Computed values

When an unsupported (110) nanosheet comprising 8 cationic layers of m-Hf₀.₅Zr₀.₅O₂ (P21/c) (Hf and Zr in alternate planes, with 1 × (O replaced by 2 Cl) on each face per 38 Å² cell) is calculated with r2SCAN+rVV10 (remark: not checked against measurements), the in-plane surface stress τ in the direction of the 5.27 Å cell vector (positive in tension) is -1.20 N/m, the τ_⊥ (surface stress normal to the 5.27 Å cell edge, tension positive) is 0.21 N/m and the absolute value of the shear surface stress τ_xy with x parallel to the 5.27 Å lattice vector is 0.12 N/m.